[r2SCAN+rVV10] α-cristobalite SiO2(101) with 4.9 single silanols per nm², band of the Si-O stretch of OH bonded to Si and Y (one mode per cell) at the reacting site before the step Y-O-H* + HfCl4 → Y-O-HfCl3* + HCl (earlier: YCp3 binds at O-H and loses Cp as CpH, then H2O replaces the grafted group's Cp with OH, releasing CpH (twice)), 1.6 nm² cell (remark: one OH had gained or lost an atom beforehand, which the equation doesn't show; noisy force constants): Cartesian interatomic force constant along the bond = 22.9 eV/Å²
[optB88-vdW//rev-vdW-DF2] elementary step H₂O* → OH* + H* on the Si termination of tetragonal WSi₂(112) at 14.5 nm⁻² O precoverage, 1.24 nm² of surface per periodic cell (remark: the same calculation in rev-vdW-DF2 missed its lab check on clean surfaces' barriers; the layer has a lower arrangement that the search missed; the surface itself rearranges; the layer rearranges into a higher form than its reference, and a lower one may exist; may include a further rebuilding of the surface; any barrier to entering the layer is left out; only an estimate, as no saddle converged): apparent activation barrier, referenced to the gas-phase reactant = 0.28 eV
[DFT (PBEsol)] migration of antimony in the plane of the coincidence interface between Rh(111) and the Ti-terminated (111) face of TiN, surface cell ratio 16:13, misorientation 13.9°, ε1 = -0.4% and ε2 = -0.4% in TiN (remark: the same calculation in r2SCAN missed its lab check; an idealized interface): Sb_Rh–V_Rh pair migration barrier along [-101] = 2.15 eV, Sb_Rh–V_Rh pair migration barrier along [1-21] = 2.15 eV
[detailed balance with unit sticking on RPBE//rev-vdW-DF2] Cu(Me-amd) adsorbed on Al/Cu-terminated η2-CuAl(001) (axes b < c < a), Me-amd: N,N'-dimethylacetamidinate (remark: the same calculation in rev-vdW-DF2 missed its lab check on binding energies): log10 k_des (s⁻¹) at 200 °C = -11.8, log10 k_des (s⁻¹) at 300 °C = -6.3, log10 k_des (s⁻¹) at 400 °C = -2.4
[r2SCAN ΔSCF on r2SCAN+rVV10 geometries] hydroxylated α-Al₂O₃ (0001) facet with bridge-bonded OH at a surface concentration of 15.3/nm², N atom (in a molecule with no bond to the surface; bonded to 3 C; one of 2 alike) of intact adsorbed 1,3-dimethylimidazol-2-ylidene, adsorbed at a surface density of 0.73 × 10¹⁴ per cm²: N 1s BE (vs. E_vac of the adsorbate-free surface, one-point calibration to experiment) = 405.55 eV
[DFT (PBEsol)] Fe adatom on Ta(110) (remark: the same calculation in r2SCAN+rVV10 missed its lab check on barriers; functionals disagree on its spin): lowest hopping diffusion barrier = 0.551 eV
[optB88-vdW//rev-vdW-DF2] reaction Rh(MeCp)(chd)* → Rh(cyclo[C(CH2)CHCHCHCH])(chd)* + H* on Rh(111) precovered with 5.7 NH per nm², 1.57 nm² cell, chd: 1,3-cyclohexadiene (remark: the same calculation in rev-vdW-DF2 missed its lab check on clean surfaces' barriers; the barrier may be far too high, as the path may not begin at the reactant's lowest pose): activation energy (E_a) relative to the adsorbed reactant state = 1.30 eV
[r2SCAN meta-GGA] zirconium nitride (ZrN) [Fm-3m], isotropic in-plane tensile strain, (111) orientation, out-of-plane lattice spacing optimized (remark: past the first instability in r2SCAN): elastic strain energy per atom under a biaxial strain of 20% = 931.7 meV atom⁻¹
[RPBE//rev-vdW-DF2] the reaction N2H4* → 2 NH2* on Ir(111) precovered with 2.9 CH2CHCH2 per nm², 1.03 nm² cell (remark: not checked against measurements): energy of reaction with all species adsorbed separately = -1.02 eV
[r2SCAN molecular dynamics] surface obtained by adding 2.2 F atoms per nm² to bare Al(110), recoil ejection of AlF from the surface, single 2.483 eV recoil event, entire AlF fragment knocked perpendicularly away from the surface, initially held by 7 Al–Al bonds with its Al atom 1.67 Å lower than the highest atom, lateral cell area 0.90 nm², 0 K: net potential-energy increase ΔE_p after 16.58 fs = 0.36 eV, net potential-energy increase ΔE_p after 35.56 fs = 0.98 eV, net potential-energy increase ΔE_p after 58.45 fs = 1.50 eV, net potential-energy increase ΔE_p after 84.6 fs = 1.83 eV, net potential-energy increase ΔE_p after 120.56 fs = 2.11 eV, net potential-energy increase ΔE_p after 166.33 fs = 2.19 eV
[RPBE//rev-vdW-DF2] reaction Ti(N(CH3)2)2Cl2* → Ti(N(CH3)2)2Cl* + Cl* on Al-terminated γ-TiAl(110) precovered with 3.7 N(CH3)2 per nm², 1.37 nm² of surface per periodic cell (remark: may include the slab's own magnetism; the program warned about an electronic state; the layer rearranges into a higher form than its reference, and a lower one may exist; it binds differently on the clean surface): difference in gas-referenced transition-state energy between the covered and clean surfaces (covered − clean) = 3.74 eV
[r2SCAN on r2SCAN+rVV10 geometries] amorphous InGaZnO4 with 6.9 OH per nm², surface O atom (bonded to Ga, and to Si of the adsorbate; 0.4 Å above the adsorbate-free surface's top heavy atom) beside the adsorbed product of the step O-SiCl3* + H2O → O-SiCl2(OH)* + HCl (earlier: SiCl4 binds at O-H and loses Cl as HCl), coverage 0.86 per nm² (remark: one small patch, and a learned potential made the glass; the surface is metastable, as it has a lower form; the product may have lower forms): ground-state partial charge on O from Bader analysis = -1.47 e, final-state partial charge on O from Bader analysis, including the charge of the core hole = -0.83 e
[PBEsol ΔSCF on r2SCAN geometries] monoclinic ZrO2 [P21/c], Sc on Zr's site next to a vacancy of O, charge +1, on the O site with 3 Zr at 2.05 to 2.16 Å, atom: Sc with 6 O at 2.06 to 2.25 Å, part of the defect (remark: such values missed their lab check, which had only other elements): Sc 2p BE shift referenced to the scandium-on-zirconium defect with charge -1 = 0.40 eV
[r2SCAN meta-GGA] a-In-Si-Zn-O (In:Si:Zn = 3:1:2) containing an H_i defect, q = +1, O–H group with O–Zn = 2.03, 2.06 Å, O–In = 2.29 Å, H···O = 1.8 Å to the next O (remark: a learned potential made the glass; this method's wavenumbers just missed their lab check): harmonic O–H stretch wavenumber = 3127 1/cm, O-H bond length = 0.996 Å, Bader charge of the hydrogen atom = 0.60 e
[ωB97X-D3(BJ)] post-reactive complex for InCl₃ + SiF₄ → InCl₂F + SiClF₃ (ligand exchange, gas phase), in the singlet electronic state: scissile In–Cl bond distance = 3.99 Å, In-Cl MBO (bond broken on reaction) = 0.00, scissile Si–F bond distance = 2.96 Å, Si-F MBO (bond broken on reaction) = 0.05, In–F distance (bond formed in the reaction) = 1.95 Å, bond order (Mayer) of the In–F bond formed on going from reactants to products = 0.78
[r2SCAN+rVV10] unpassivated TiN(100) surface, reaction W(CO)6 → W(CO)5* + CO* (dissociative adsorption), cell cross-section 1.16 nm² parallel to the surface (remark: its electronic state is in doubt; the saddle covers only a later part of the step; the saddle may be that of another motion): net Bader charge of the reacting Ti atom at the saddle point = 1.85 e, net Bader charge of the reacting W atom at the saddle point = 1.45 e, net Bader charge of the reacting C atom at the saddle point = 1.23 e
[HSE06 hybrid DFT] Cl adatom on the Se side of free-standing monolayer Janus 2H-MoSSe (remark: such sites, shapes and spins missed their lab check): height of the Cl atom above the outermost atomic plane (q = 0) = 2.49 Å, Bader net charge on chlorine in charge state 0 = -0.38 e, total spin magnetization for charge state -1 = 0.0 μB, d_min(Cl–Se) in charge state -1 = 3.11 Å, height of the Cl atom above the outermost atomic plane (q = -1) = 2.51 Å, Bader net charge on chlorine in charge state -1 = -0.74 e
[r2SCAN+rVV10] a shorted capacitor of polar (Pca21) ZrO2 (001) between Mo(110) electrodes, 8 cation planes thick, bcc Mo strained to fit the film, abrupt single-domain model, polarization counted from cubic fluorite, with 1/2 F added for each outermost cation at its top interface, polarized toward the top interface, at the interface that the polarization points toward (remark: not checked against measurements): number of contacts per unit area between film Zr and electrode Mo atoms = 25.0 per nm², length of the shortest contact between zirconium in the film and molybdenum in the electrode = 2.94 Å, mean contact distance d(Zr_film–Mo_electrode) = 3.37 Å
[LC-ωPBE-D3(BJ)/SMD//B3LYP-D4 with no outer waters] aqueous conversion of [AsO(C2H3O2)2(OH)2]⁻ (trigonal bipyramidal, singlet, ligand bound by 2 carboxyl O) to [AsO2(C2H3O2)2]⁻ (tetrahedral, singlet, ligand bound by 2 carboxyl O), balanced by liquid water; ligand, in any protonation state: acetate (remark: not checked against measurements): standard Gibbs free energy change at 25 °C = 11.5 kJ/mol
[DD-r2SCAN] cubic yttrium oxide, Ti_Y defect, most favourable atomic arrangement for each defect charge (remark: the supercell may bias an open shell's anisotropy; not checked against measurements): lowest diagonal component of the elastic dipole tensor in its principal axes, for charge state -1 and a Fermi level at the valence band edge (positive if it swells the crystal) = -3.6 eV, intermediate principal double-force moment of the defect (elastic dipole, positive = expansive), charge -1, Fermi level at the top of the valence band = -3.6 eV, maximum eigenvalue of the elastic dipole tensor P_ij for q = -1 and E_F = E_VBM (positive = expansive) = -1.8 eV
[HSE06 on r2SCAN+rVV10 geometries] anion-substituted WZ Al₀.₇₅Sc₀.₂₅N ([As] = 4.17% of anions), stress-free, one Al₃₆Sc₁₂N₄₆As₂ SQS, homogeneous ferroelectric reversal along the path through the layered-hexagonal nonpolar reference: calculated band gap (at the transition state) = 2.46 eV
[r2SCAN meta-GGA] H interstitial in amorphous Sn-Zn-O (Sn:Zn = 1:1), charge state q = +1, hydroxyl with r(O–Zn) = 1.99, 2.00, 2.17 Å and r(H···O) = 1.73 Å to the next O (remark: a learned potential made the glass; this method's wavenumbers just missed their lab check): harmonic O–H stretch wavenumber = 3337 1/cm, O-H bond length = 0.983 Å, Bader charge of the hydrogen atom = 0.60 e
[ωB97M-V//r2SCAN+rVV10] hydroxyl-covered β-Ga₂O₃(010) surface bearing 5.8 terminal and 5.8 bridging OH groups nm⁻², reaction O-InCl2* + H2O → O-InCl(OH)* + HCl (co-reactant's ligand exchange; following O-H* + InCl3 → O-InCl2* + HCl; the grafted In is bonded to one O and two OH of the surface), cell cross-section 1.37 nm² parallel to the surface (remark: r2SCAN+rVV10 missed its lab check on barriers; the barrier may be largely the molecule's release from another site): forward reaction barrier from the adsorbed state = 1.20 eV, ΔE‡ measured from the infinitely separated reactants = 0.37 eV, E_a,rev (from adsorbed products) = 0.19 eV, energetic span of the reaction path, desorption included (largest rise from any state to a later one) = 1.24 eV
[DD-PBE0 on HSE06 geometries] monoclinic hafnium oxide, Nb_Hf–Y_Hf, charge +1, spin 1/2, about C1 symmetry, nucleus: Y with 7 O at 2.16 to 2.37 Å, part of the defect, 2.37 Å from the atom with the most spin (remark: the isotropic part lacks core polarization): isotropic hyperfine constant a of yttrium-89 = 2.77 MHz, A_dip(⁸⁹Y) (A∥ = A_iso + 2A_dip) = -0.16 MHz
[harmonic transition-state theory on r2SCAN+rVV10//rev-vdW-DF2] SiH₂Cl₂(ads) → SiHCl₂(ads) + H(ads) on Si-terminated IrSi(011), axes b < a < c, at an Si precoverage of 7.6 nm⁻², 1.57 nm² of surface per periodic cell (remark: the same calculation in rev-vdW-DF2 missed its lab check on clean surfaces' barriers): lg(k_fwd/s⁻¹) at 200 °C = 10.6, lg(k_fwd/s⁻¹) at 300 °C = 10.8, lg(k_fwd/s⁻¹) at 400 °C = 10.9, log₁₀ of the surface reaction probability per collision from the gas phase at 300 °C = -1.3
[r2SCAN+rVV10] HfO₂ in the tetragonal P42/nmc phase with Se at an anion-site fraction of 3.12%, Hf₃₂O₆₂Se₂ supercell, zero stress (remark: the tetragonal cell is distorted, and is tetragonal only on average): volume per cation = 34.40 Å^3
[r2SCAN+rVV10] H-adatom-decorated W_Mo in isolated 1L 2H-MoTe₂ (remark: the same atoms are lower as another defect; a lower bound, as the guest's own compounds aren't counted; not checked against measurements): formation energy of the neutral defect in the Mo-rich limit, with W and H chemical potentials taken from bcc W and gaseous H₂ = 2.25 eV, formation energy of the neutral defect in the Te-rich limit, with W and H chemical potentials taken from bcc W and gaseous H₂ = 1.59 eV
[PW6B95-D3(BJ)//ωB97X-D3(BJ)] the gas-phase protolysis RuH2(O)F2 + H2 → RuH3(O)F + HF (remark: the same calculation in ωB97M-V missed its lab check on transition metals' reaction enthalpies; a species has a lower, rearranged form): heat of reaction ΔH at 298 K = -38.9 kJ/mol
[PBEsol ΔSCF on r2SCAN+rVV10 geometries] TiO₂(001) (anatase, hydroxylated, terminal OH at 4.7 nm⁻²), surface Ti atom (bonded to 5 O, and to O of the adsorbate; 1.6 Å below the adsorbate-free surface's top heavy atom) beside the adsorbed product of the step O-Ti(NMe2)3* + O3 → O-Ti(NMe2)2(NMeCH2-OOOH)* (earlier: Ti(NMe2)4 binds at O-H and loses NMe2 as HNMe2), adsorbed at a surface density of 0.78 × 10¹⁴ per cm² (remark: its lab check passed, but had no case like this; the real surface's full reconstruction is left out; its calibration, in a metal, may not carry over; the product may have lower forms; less sure, as electrons probably drifted into a level that the hole pulls down; less sure for a transition metal in a compound): Ti 2p3/2 BE (vs. E_vac of the adsorbate-free surface, one-point calibration to experiment) = 463.07 eV
[r2SCAN with half a core hole] a-In-Ga-O (cation ratio In:Ga = 1:1), O atom (neighbours Ga at 1.83 Å (which has 4 O), Ga at 1.86 Å (5 O), In at 2.16 Å (6 O)), defect-free, melt-quenched sample 6, broadened by 1 eV, energy scale aligned to the experimental peak of ZnO (remark: not checked against measurements; a learned potential made the glass): oxygen K-edge photoabsorption cross section at peak 1 of 2 = 0.91 Mb, σ_abs at O K-edge peak 2 of 2 = 1.16 Mb
[r2SCAN on rescaled PBEsol geometries] Co [P63/mmc], cleavage through a sheet of interstitial F in the (0001) plane, 4.78 F per nm² or 1 per 4 primitive cells of the plane, neutral cell, cut between atomic planes 1.98 Å apart (remark: not checked against measurements): change in work of separation per F solute atom vs. the undoped crystal, without surface relaxation = -3.80 eV, critical cleavage stress σ_c for rigid separation, estimated at the PBEsol peak-stress opening = 10.9 GPa, relative shift of the maximum traction from the pure-crystal value, estimated at the opening of maximum traction in PBEsol = -68.7 %
[optB88-vdW//rev-vdW-DF2] surface reaction between WF₆* and AlH₃* giving WF₅* and AlH₃F* on tungsten (110) (remark: this method puts whole depositions too far uphill; an adsorbed state has a lower form, perhaps behind a barrier): energy of reaction with all species adsorbed separately = -2.80 eV